We ran r2SCAN+rVV10 on SiMe3(NMe2) adsorbed on Ge(100)-(2×1), with one H on each dimer atom (coverage 0.78 × 10¹⁴ cm⁻², molecular state) and found that its shortest nonbonded distance from adsorbate N to surface H is 2.23 Å.
We ran r2SCAN+rVV10 on NH3 adsorbed on H-terminated Si(111), with one H on each top Si atom (coverage 0.87 × 10¹⁴ cm⁻², molecular state) and found that its shortest nonbonded distance from adsorbate N to surface H is 2.65 Å and its largest change in N-H bond length on adsorption is 0.001 Å.
We ran r2SCAN+rVV10 on pyridine adsorbed on AlN(0001), with NH2 on three in four of the top Al atoms and NH3 on the rest (coverage 1.00 × 10¹⁴ cm⁻², molecular state) (remark: the slab has an unscreened polarization field) and found that its shortest nonbonded distance from adsorbate N to surface H is 2.68 Å.